Calculated properties

* single W adatom on the Cu(111) surface whose outermost layer is one-quarter Si: transition-state theory on r2SCAN+rVV10 (remark: not checked against measurements; functionals disagree on its spin; the added element's arrangement is assumed) rate per path of hopping in the easiest direction (25 °C) 19 s⁻¹, rate per path of hopping in the easiest direction (100 °C) 4000 s⁻¹, rate per path of hopping in the easiest direction (250 °C) 1.7e+06 s⁻¹, rate per path of hopping in the easiest direction (400 °C) 4.9e+07 s⁻¹
* bond scission in adsorbed SiF₂CH₃ yielding SiFCH₃* + F* on the Ni/Si termination of NiSi(010) (Miller indices for b < a < c): optB88-vdW//rev-vdW-DF2 (remark: the same calculation in rev-vdW-DF2 missed its lab check) activation barrier from the adsorbed reactant 0.47 eV
* β-Si₃N₄(0001) with NH₂ and NH coverages of 6.0 and 6.0 nm⁻², band of the antisymmetric N-H stretch of NH2 bonded to Hf (one mode per cell) at the reacting site before the step N-Hf(NH2)(NEtMe)2* + NH3 → N-Hf(NH2)2(NEtMe)* + HNEtMe (earlier: Hf(NEtMe)4 binds at N-H and loses NEtMe as HNEtMe, then NH3 replaces the grafted group's NEtMe with NH2, releasing HNEtMe), 1.5 nm² cell: r2SCAN+rVV10 (remark: not checked against measurements) infrared intensity (per cell, field normal to the surface) 0.0 km/mol
* diamond (C), (Be_C–Be_C) defect complex, charge 0, spin 1, about C3v symmetry, nucleus: C with 4 C at 1.52 to 1.55 Å, 1.52 Å from the atom with the most spin, mean of 6 alike: HSE06 principal ¹³C hyperfine value (smallest in size) 0.88 MHz, principal ¹³C hyperfine value (middle in size) -3.69 MHz, principal ¹³C hyperfine value (largest in size) -4.62 MHz, core-polarization part of the isotropic ¹³C hyperfine coupling -1.24 MHz
* alpha-cristobalite SiO₂ (101) surface carrying 4.9 × 10¹⁴ single silanols/cm², band of the O-H stretch of weakly hydrogen-bonded OH bonded to Si (one mode per cell) at the reacting site before the step O-HfCl3* + NH3 → O-HfCl2(NH2)* + HCl (earlier: HfCl4 binds at O-H and loses Cl as HCl), 1.6 nm² cell: r2SCAN+rVV10 (remark: not checked against measurements) infrared intensity (per cell, field normal to the surface) 2.7 km/mol
* orthorhombic ZrSi₂ in Cmcm, no. 63, Sc_Zr, rich limits set by the pure elements or spontaneous vacancies, ignoring other compounds: PBEsol on r2SCAN geometries (remark: not checked against measurements) solution energy (Zr-rich, Sc from bulk Sc) 0.16 eV, solution energy (Si-rich, Sc from bulk Sc) -2.12 eV
* W in Im3̄m, no. 229, ordered alloy with Cd substituting for 1 of 16 W atoms, neutral W15Cd cell of symmetry Pm-3m: PBEsol mean lattice constant a (of the host's cell) 3.165 Å
* amorphous ternary oxide containing indium and zinc in a mole ratio of 5 to 1, O atom (bonded to 3 In and 1 Zn; 3.64 Å from the defect) at interstitial H (charge +1; as a hydroxyl; nearest metals Zn at 2.3 Å, In at 2.4 Å, In at 2.4 Å, In at 2.6 Å and In at 3.7 Å): r2SCAN (remark: such values missed their lab check; a learned potential made the glass) quadrupole coupling C_Q of ¹⁷O 2.75 MHz, field-gradient asymmetry η 0.71
* amorphous oxide with a metal composition of In:Ga:Zn = 1:3:6, Ga atom (with a share of the trapped electrons; neighbours O at 1.91, 1.92 and 1.96 Å; nearest metal Zn at 2.49 Å; 1.54 Å from the defect) at an O vacancy with one H 2.9 Å away (charge -1; as H on metal; the missing O was bonded to 1 Ga and 2 Zn; the metals nearest to the vacant site are Ga at 1.5 Å, Zn at 1.7 Å, Zn at 1.8 Å, Zn at 2.7 Å and Ga at 3.3 Å): HSE06 on r2SCAN geometries (remark: such values missed their lab check; a learned potential made the glass; metals trap two of the electrons, and in HSE06 such forms are almost never as stable as charge +1) quadrupole coupling C_Q of ⁷¹Ga -23.9 MHz, field-gradient asymmetry η 0.36
* pristine (110) facet of Ta, ordered monolayer of the alkyne C20H38 (R-C≡CH → RCC* + ½ H2, R = octadecyl), 4.35 molecules per nm², 1 per cell: BEEF-vdW on rev-vdW-DF2 geometries (remark: not checked against measurements) reaction energy per molecule (from the uncoated surface and the gas, negative if favourable) -4.86 eV, work function of the uncoated surface 5.01 eV
* monoclinic ZrO2 in P21/c, Ni on Zr's site, charge 0, spin 1, about C1 symmetry, nucleus: Ni with 6 O at 1.86 to 2.18 Å, part of the defect and with the most spin: HSE06 (remark: transition-metal guests' couplings missed their lab check; a lower, rearranged state exists; much of the isotropic part may be the PAW potential's error; the orbital term is left out, and may be large) principal ⁶¹Ni hyperfine value (smallest in size) -47.6 MHz, principal ⁶¹Ni hyperfine value (middle in size) 48.6 MHz, principal ⁶¹Ni hyperfine value (largest in size) 59.3 MHz, core-polarization part of the isotropic ⁶¹Ni hyperfine coupling 51.5 MHz
* TaSi2 in P6222, Be on Si's site: PBEsol on r2SCAN geometries (remark: not checked against measurements) solution energy (against bulk Be and bulk Si) 0.65 eV
* clean rutile SnO₂(110) slab, ordered monolayer of the carboxylic acid C8H8O2 (R-COOH → RCOO* + H*, R = benzyl, H* on a surface anion), 4.66 molecules per nm², 2 per cell: rev-vdW-DF2 (remark: sensitive to the slab's thickness; not every molecule is bonded to the surface; protons moved, so the layer isn't quite the equation's product) mean number of bonds to the surface 1 per molecule, mean bond length from the molecule's O to the surface's Sn 2.17 Å
* gas-phase oxidative addition Ru(chd)(CO)2 + PH3 → RuH(PH2)(chd)(CO)2, chd: 1,3-cyclohexadiene: ωB97M-V//ωB97X-D3(BJ) (remark: this method missed its lab check on transition metals' reaction enthalpies; a species has a lower, rearranged form; the path may end in a higher isomer of the product) reaction enthalpy at 298 K -77.6 kJ/mol, Gibbs energy of reaction at 100 °C and 1 bar -16.3 kJ/mol, Gibbs energy of reaction at 200 °C and 1 bar 0.0 kJ/mol, Gibbs energy of reaction at 300 °C and 1 bar 16.1 kJ/mol, Gibbs energy of reaction at 400 °C and 1 bar 32.0 kJ/mol
* orthorhombic Hf₀.₅Zr₀.₅O₂ sandwiched between two TiN(111) electrodes, O atom (bonded to 3 Ti at 2.06 to 2.54 Å and 2 Hf at 2.17 to 2.27 Å; 2.6 Å from the defect's centre; 1.5 Å outside the electrode's outer plane that the polarization points away from) at interstitial H (1.8 Å into the orthorhombic Hf0.5Zr0.5O2 from the electrode's outer plane that the polarization points away from) in a stack: PBEsol ΔSCF on r2SCAN geometries (remark: atoms' shifts narrowly missed their lab check; one small model of the interface; the stack's own moments are left out) core-level O 1s binding-energy shift (relative to the same atom without the defect) -0.18 eV, initial-state part of the O 1s shift (relative to the same atom without the defect) -0.16 eV, final-state (screening) part of the O 1s shift (relative to the same atom without the defect) -0.02 eV
* SiO₂ on the (0001) and (000-1) surfaces of 4H-SiC, added Sb atom (bonded to 3 O at 1.94 to 2.01 Å; 4.8 Å into the amorphous SiO2 from the interface at the Si face (0001) of 4H-SiC) at a Si dangling bond (backed by three O) with Sb in place of the Si (charge 0; 4.8 Å into the amorphous SiO2 from the interface at the Si face (0001) of 4H-SiC) in a stack: PBEsol ΔSCF on HSE06 geometries (remark: atoms' shifts narrowly missed their lab check; one small model of the interface) difference of the Sb 3d binding energy from that of gaseous SbH3 (the solid's counted from the valence band maximum of 4H-SiC, and the gas's from the vacuum level) -6.00 eV